Computed values

Compound, System, Method, Remark, Result
aqueous-phase hydrolysis of the Si-O linkage by water in the Si(OSiH3)(OH)F-OSiH3 cluster representing SiO2, "microsolvated by 3 additional waters, in pure water, associative channel", ωB97M-V/C-PCM//B3LYP-D4, this method missed its lab check, largest free energy barrier at 25 °C measured from the reactants or any preceding minimum 69.3 kJ/mol; common logarithm of the transition-state theory (TST) rate per bond per second in pure water at 25 °C 0.6
the aqueous cleavage of the Sn-O bond of Sn(OH)3-OSn(OH)3 (a cluster model of SnO2) by F⁻, "4 further explicit waters, etchant at 1 mol/L, an alternative to the lowest path found, a path on which the metal first binds the new group", r²SCAN-D4/SMD//B3LYP-D4, "this method missed its lab check; the metal has fewer neighbors than in many solids, so may react far more easily than its film; the metal may hold too few waters; ωB97M-V's barriers on metals are below measured ones; forms with a further bridge, which can be much lower, were left out", largest free energy barrier at 25 °C measured from the reactants or any preceding minimum 50.9 kJ/mol
oxidation of the Si-Si bond in the silicon cluster model SiH2(SiH3)-SiH3 by HOCl in aqueous solution, "oxidation in a single elementary step, 1 molar etchant, 3 more waters included explicitly", LC-ωPBE-D3(BJ)/SMD//B3LYP-D4, this method missed its lab check, largest free energy barrier at 25 °C measured from the reactants or any preceding minimum 131.5 kJ/mol; log10 of the per-bond transition state theory rate in s⁻¹ at 25 °C in 1 M etchant -10.2
aqueous cleavage of the Si-Si bond of SiH2-SiH2 in the ring SiH2(SiH2)3 (a cluster model of amorphous silicon) by water, "3 additional explicit water molecules, pure water, direct pathway without an adduct", PBE0-D3(BJ)/SMD//B3LYP-D4, this method missed its lab check, largest free energy barrier at 25 °C measured from the reactants or any preceding minimum 93.7 kJ/mol; common logarithm of the transition-state theory (TST) rate per bond per second in pure water at 25 °C -3.6
splitting of SiF3–CH3 (a cluster mimicking low-k organosilica) at the Si–C bond by OH⁻ under aqueous conditions, "1 further explicit water, etchant at 1 mol/L, associative path", PBE0-D3(BJ)/SMD//B3LYP-D4, "this method missed its lab check; with so few waters the separated reactants lie too high, so the etchant seems too reactive", largest free energy barrier at 25 °C measured from the reactants or any preceding minimum 140.7 kJ/mol; log10 of the per-bond transition state theory rate in s⁻¹ at 25 °C in 1 M etchant -11.9
"aqueous Si(CH2SiH3)(OH)2-CH2SiH3 + F⁻ reaction (Si-C cleavage, SiC or SiCO cluster model)", "3 additional explicit water molecules, 1 M etchant, associative mechanism", r²SCAN-D4/SMD//B3LYP-D4, this method missed its lab check, largest free energy barrier at 25 °C measured from the reactants or any preceding minimum 134.3 kJ/mol; log10 of the per-bond transition state theory rate in s⁻¹ at 25 °C in 1 M etchant -10.7
the aqueous cleavage of the Si-C bond of Si(CH2SiH3)2F-CH2SiH3 (a cluster model of SiC or SiCO) by HF2⁻, "3 further explicit waters, etchant at 1 mol/L, direct path with no adduct", LC-ωPBE-D3(BJ)/SMD//B3LYP-D4, "this method missed its lab check; B3LYP-D4 and ωB97M-V disagree, so the saddle may be misplaced", largest free energy barrier at 25 °C measured from the reactants or any preceding minimum 164.6 kJ/mol; log10 of the per-bond transition state theory rate in s⁻¹ at 25 °C in 1 M etchant -16.0
aqueous Si-Ge scission with HF2⁻ as the etching species (SiH(GeH3)(SiH3)-GeH3 cluster for SiGe), "1 M etchant, 3 more waters treated explicitly, associative channel, distinct from the lowest-lying path found", ωB97M-V/SMD//B3LYP-D4, this method missed its lab check; ωB97M-V's barriers for Ge and SiGe are far above those from measured etch rates, largest free energy barrier at 25 °C measured from the reactants or any preceding minimum 112.9 kJ/mol
"reaction Si(OH)3-OSi(OH)3 + HF + CH3COOH (aq, Si-O cleavage, SiO2 cluster model)", "3 further explicit waters, etchant at 1 mol/L, its parts already together, a second alternative to the lowest path found, associative path", ωB97M-V/C-PCM//B3LYP-D4, this method missed its lab check, largest free energy barrier at 25 °C measured from the reactants or any preceding minimum 64.4 kJ/mol
the aqueous cleavage of the Si-N bond of Si(OH)3-NH2 (a cluster model of silicon nitride) by water, "3 further explicit waters, in pure water, associative path", DLPNO-CCSD(T)/CBS//B3LYP-D4 plus ωB97M-V/SMD solvation, this method missed its lab check; ωB97M-V's Si-N barriers are far below those from measured etch rates, largest free energy barrier at 25 °C measured from the reactants or any preceding minimum 62.3 kJ/mol; common logarithm of the transition-state theory (TST) rate per bond per second in pure water at 25 °C 1.9
the aqueous cleavage of the Si-Si bond of SiH3-SiH3 (a cluster model of silicon) by water, "3 further explicit waters, in pure water, direct path with no adduct", PBE0-D3(BJ)/SMD//B3LYP-D4, this method missed its lab check, largest free energy barrier at 25 °C measured from the reactants or any preceding minimum 127.3 kJ/mol; common logarithm of the transition-state theory (TST) rate per bond per second in pure water at 25 °C -9.5
aqueous-phase hydrolysis of the Si-O linkage by water in the SiF3-OSiF3 cluster representing SiO2, "neat H₂O, 3 added explicit H₂O, associative route other than the lowest-lying one located", ωB97M-V/C-PCM//B3LYP-D4, "this method missed its lab check; rough, as a constrained structure stands in for a saddle", largest free energy barrier at 25 °C measured from the reactants or any preceding minimum 33.4 kJ/mol
"aqueous reaction Si(NHSiH3)3-NH2 + F⁻ + NH4⁺ (Si–N cleavage, silicon nitride cluster model)", "associative reaction path, 1 M etchant as a preformed complex, 3 added explicit waters", r²SCAN-D4/SMD//B3LYP-D4, this method missed its lab check; ωB97M-V's Si-N barriers are far below those from measured etch rates, largest free energy barrier at 25 °C measured from the reactants or any preceding minimum 45.6 kJ/mol; decadic logarithm of the Eyring–Polanyi rate per bond in s⁻¹ at 25 °C with the pre-formed etchant complex at 1 mol dm⁻³ 4.8
wet-chemical oxidation of the Ge–Ge bond in the germanium model Ge(GeH3)2(OH)-GeH3 with aqueous H2O2 as the oxidant, "oxidation in a single elementary step, 1 molar etchant, 3 more waters included explicitly", r²SCAN-D4/SMD//B3LYP-D4, "this method missed its lab check; B3LYP-D4 and ωB97M-V disagree, so the saddle may be misplaced; ωB97M-V's barriers for Ge and SiGe are far above those from measured etch rates", largest free energy barrier at 25 °C measured from the reactants or any preceding minimum 89.8 kJ/mol; log10 of the per-bond transition state theory rate in s⁻¹ at 25 °C in 1 M etchant -2.9
aqueous-phase hydrolysis of the Ge-Si linkage by water in the Ge(OH)2F-SiH3 cluster representing SiGe, "microsolvated by 3 additional waters, in pure water, associative channel", LC-ωPBE-D3(BJ)/SMD//B3LYP-D4, this method missed its lab check; ωB97M-V's barriers for Ge and SiGe are far above those from measured etch rates, largest free energy barrier at 25 °C measured from the reactants or any preceding minimum 194.3 kJ/mol; common logarithm of the transition-state theory (TST) rate per bond per second in pure water at 25 °C -21.3
the aqueous cleavage of the Si-As bond of Si(OH)3-AsH2 (a cluster model of arsenic-doped silicon) by water, "3 further explicit waters, in pure water, an alternative to the lowest path found, associative path", ωB97M-V/C-PCM//B3LYP-D4, this method missed its lab check, largest free energy barrier at 25 °C measured from the reactants or any preceding minimum 72.0 kJ/mol
"aqueous HF + H3O⁺ etch step on SiN_x (cage cluster Si4(NH)6, Si-N bond broken at corner Si(OH)-NH, other corners H-passivated)", "extra explicit H2O: 3, etchant: 1 mol/L, preassociated, pathway: direct, no adduct", ωB97M-V/C-PCM//B3LYP-D4, this method missed its lab check; ωB97M-V's Si-N barriers are far below those from measured etch rates, largest free energy barrier at 25 °C measured from the reactants or any preceding minimum 14.1 kJ/mol; decadic logarithm of the Eyring–Polanyi rate per bond in s⁻¹ at 25 °C with the pre-formed etchant complex at 1 mol dm⁻³ 10.3
the aqueous cleavage of the Si-N bond of Si(NHSiH3)(OSiH3)(OH)-NHSiH3 (a cluster model of silicon oxynitride) by F⁻, "3 further explicit waters, etchant at 1 mol/L, an alternative to the lowest path found, associative path", ωB97M-V/C-PCM//B3LYP-D4, this method missed its lab check; ωB97M-V's Si-N barriers are far below those from measured etch rates, largest free energy barrier at 25 °C measured from the reactants or any preceding minimum 66.6 kJ/mol
aqueous cleavage of the Al-N bond of Al(OH)2(H2O)-NHAl(OH)2(H2O) (a cluster model of AlN) by H2O2 (keeping its O-O bond), "pathway with the entering group first bound to the metal, at 1 M etchant with 3 more explicit waters", DLPNO-CCSD(T)/CBS//B3LYP-D4 plus ωB97M-V/SMD solvation, "this method missed its lab check; the metal has fewer neighbors than in many solids, so may react far more easily than its film; the metal may hold too few waters; ωB97M-V's barriers on metals are below measured ones; forms with a further bridge, which can be much lower, were left out", largest free energy barrier at 25 °C measured from the reactants or any preceding minimum 62.1 kJ/mol; log10 of the per-bond transition state theory rate in s⁻¹ at 25 °C in 1 M etchant 1.9
"reaction SiF3-OSiH3 + HF + HCl (aq, Si-O cleavage, SiO2 cluster model)", "associative reaction path, 1 M etchant as a preformed complex, 3 added explicit waters", r²SCAN-D4/SMD//B3LYP-D4, this method missed its lab check, largest free energy barrier at 25 °C measured from the reactants or any preceding minimum 40.2 kJ/mol; decadic logarithm of the Eyring–Polanyi rate per bond in s⁻¹ at 25 °C with the pre-formed etchant complex at 1 mol dm⁻³ 5.8
the aqueous cleavage of the Si-O bond of Si(OH)3-OB(OH)2 (a cluster model of borosilicate glass) by HF, "3 further explicit waters, etchant at 1 mol/L, an alternative to the lowest path found, associative path", PBE0-D3(BJ)/SMD//B3LYP-D4, this method missed its lab check, largest free energy barrier at 25 °C measured from the reactants or any preceding minimum 64.9 kJ/mol
HF-mediated Si–O bond hydrolysis in Si(OH)2F–OSi(OH)3 (SiO2 cluster model) in water, "1 M etchant, 3 more waters treated explicitly, associative channel, distinct from the lowest-lying path found", PBE0-D3(BJ)/SMD//B3LYP-D4, this method missed its lab check, largest free energy barrier at 25 °C measured from the reactants or any preceding minimum 81.7 kJ/mol
wet-chemical oxidation of the Ge–Ge bond in the germanium model GeH2(GeH3)-GeH3 with aqueous Cl2 as the oxidant, "oxidation in a single elementary step, 1 molar etchant, 3 more waters included explicitly", ωB97M-V/SMD//B3LYP-D4, this method missed its lab check; ωB97M-V's barriers for Ge and SiGe are far above those from measured etch rates, "largest free energy barrier at 25 °C measured from the reactants or any preceding minimum 103.6 kJ/mol; log10 of the per-bond transition state theory rate in s⁻¹ at 25 °C in 1 M etchant -5.3; log_10 of the second-order transition-state theory rate constant per bond in M⁻¹ s⁻¹ (25 °C, dilute limit) -5.3"
the aqueous cleavage of the Si-N bond of Si(OH)3-N(SiH3)2 (a cluster model of silicon nitride) by HO2⁻ (keeping its O-O bond), "3 further explicit waters, etchant at 1 mol/L, associative path", ωB97M-V/C-PCM//B3LYP-D4, this method missed its lab check; ωB97M-V's Si-N barriers are far below those from measured etch rates, largest free energy barrier at 25 °C measured from the reactants or any preceding minimum 69.0 kJ/mol; log10 of the per-bond transition state theory rate in s⁻¹ at 25 °C in 1 M etchant 0.7
Si–Si cleavage step in silicon wet etching by aqueous HF2⁻ with NH4⁺ (cluster model SiH2(SiH3)-SiH3), "3 extra explicit H2O, preassociated etchant at 1 mol/L, alternative to the lowest path found, direct route, no adduct", ωB97M-V/C-PCM//B3LYP-D4, this method missed its lab check, largest free energy barrier at 25 °C measured from the reactants or any preceding minimum 111.3 kJ/mol
"breaking of the Si-O bond in a cluster model of SiO2, Si(OH)3-OSi(OH)3, by HF with H3O⁺ participation in the aqueous phase", "3 extra explicit H2O, [preassociated etchant] = 1 M, associative alternative to the lowest-energy path found", DLPNO-CCSD(T)/CBS//B3LYP-D4 plus ωB97M-V/SMD solvation, this method missed its lab check, largest free energy barrier at 25 °C measured from the reactants or any preceding minimum 66.4 kJ/mol
the aqueous oxidation of the Si-Si bond of Si(SiH3)2(OH)-SiH3 (a cluster model of silicon) by H2SO5, "3 further explicit waters, etchant at 1 mol/L, its parts already together, multistep oxidation", ωB97M-V/C-PCM//B3LYP-D4, this method missed its lab check, largest free energy barrier at 25 °C measured from the reactants or any preceding minimum 99.2 kJ/mol; decadic logarithm of the Eyring–Polanyi rate per bond in s⁻¹ at 25 °C with the pre-formed etchant complex at 1 mol dm⁻³ -4.6
H3PO4-mediated Si–N bond hydrolysis in Si(CH3)(NH2)2–NHSiH3 (SiCN cluster model) in water, "3 additional explicit water molecules, 1 M etchant, associative mechanism", PBE0-D3(BJ)/SMD//B3LYP-D4, "this method missed its lab check; probably overstates the barrier, as another protonated group would leave first; ωB97M-V's Si-N barriers are far below those from measured etch rates", largest free energy barrier at 25 °C measured from the reactants or any preceding minimum 43.1 kJ/mol; log10 of the per-bond transition state theory rate in s⁻¹ at 25 °C in 1 M etchant 5.2
"aqueous Si(OSiH3)(OH)F-OSiH3 + HF reaction (Si–O cleavage, SiO2 cluster model)", "3 additional explicit water molecules, 1 M etchant, associative mechanism", LC-ωPBE-D3(BJ)/SMD//B3LYP-D4, this method missed its lab check, largest free energy barrier at 25 °C measured from the reactants or any preceding minimum 48.8 kJ/mol; log10 of the per-bond transition state theory rate in s⁻¹ at 25 °C in 1 M etchant 4.3
the aqueous cleavage of the Si-N bond of SiF3-NHSiH3 (a cluster model of silicon nitride) by HF2⁻, "3 further explicit waters, etchant at 1 mol/L, an alternative to the lowest path found, associative path", PBE0-D3(BJ)/SMD//B3LYP-D4, this method missed its lab check; the vibrations don't confirm a saddle; ωB97M-V's Si-N barriers are far below those from measured etch rates, largest free energy barrier at 25 °C measured from the reactants or any preceding minimum 28.8 kJ/mol
aqueous cleavage of the Si-H bond of Si(OSiH3)3-H (a cluster model of silicon's native oxide) by OH⁻ with N(CH3)4⁺, "associative reaction path, 1 M etchant as a preformed complex, 3 added explicit waters", ωB97M-V/SMD//B3LYP-D4, this method missed its lab check, largest free energy barrier at 25 °C measured from the reactants or any preceding minimum 48.5 kJ/mol; decadic logarithm of the Eyring–Polanyi rate per bond in s⁻¹ at 25 °C with the pre-formed etchant complex at 1 mol dm⁻³ 4.3
aqueous Ga–Sb oxidation reaction between Br2 and the GaCl2(H2O)–SbH2 molecular cluster model of GaSb, "stepwise oxidative pathway, 1 M etchant, 3 added explicit waters", r²SCAN-D4/SMD//B3LYP-D4, "this method missed its lab check; rough, as its top isn't a saddle; B3LYP-D4 and ωB97M-V disagree, so the saddle may be misplaced; the metal has fewer neighbors than in many solids, so may react far more easily than its film; the metal may hold too few waters; ωB97M-V's barriers on metals are below measured ones", largest free energy barrier at 25 °C measured from the reactants or any preceding minimum 31.0 kJ/mol; log10 of the per-bond transition state theory rate in s⁻¹ at 25 °C in 1 M etchant 7.4